When the (0 0 1) tantalum diarsenide surface in C2/m (film 13.5 angstroms in thickness) is calculated with DFT-PBEsol, the average nearest-neighbor distance ⟨d_NN⟩ is 2.567 angstrom, the slab thickness d between the centres of the outermost atoms is 11.90 angstrom and the minimum atomic pair distance r_min is 2.441 angstrom.
We ran DFT-PBEsol on a neutral Zr self-interstitial (Zr_i) in ordered Hf0.5Zr0.5O2 in P-4m2 (supercell size: 24 atoms, reference: pure elements) (remark: doubtful) and found that its formation enthalpy is 2.90 eV.